Computed values

compound & symmetry & theory & bulk modulus K [GPa] & measured \\
\hline
anatase HfO2 & - & r2SCAN & 195 & HfO2 (PbCl2 type, Pnma): bulk modulus = 340 GPa \\
Ca2Zn6Al & P-3m1 & r2SCAN & 62 & - \\
BaAu3Ga4 & P4/mmm & r2SCAN & 73 & - \\
MnVS4 & P2/m & r2SCAN+rVV10 & 42 & - \\
Y6As2P3S & C2/m & r2SCAN & 89 & - \\
Ca4Pd2PtAg & R-3m & r2SCAN & 59 & - \\
Ba3AgAu2 & Cmmm & r2SCAN & 33 & - \\
Fe4CoGe2 & R-3m & r2SCAN & 141 & - \\
CaLaO2(O2) & Cm & r2SCAN & 68 & - \\
ErMn6Sn6 & P6/mmm & r2SCAN & 65 & - \\
ordered Hg0.75Zn0.25Se & I-42m & r2SCAN+rVV10 & 56 & - \\
YNb2N4 & Cmcm & r2SCAN & 255 & - \\
Ni6AsTe2 & I4mm & r2SCAN & 112 & - \\
Cr2MnIrN & Pmm2 & r2SCAN & 172 & - \\
Cr2FePd9 & P4/mmm & r2SCAN & 172 & - \\
Ti4WBi2 & I4/mcm & r2SCAN & 77 & - \\